Calculated properties

HSE06 gives N on O's site in monoclinic HfO2 [P21/c] (threefold O site, charge -1) a N–O distance to the 2 nearest O neighbors of 2.59 Å and a k_stretch(N–O) for the 2 nearest O atoms of 5.4 eV/Å².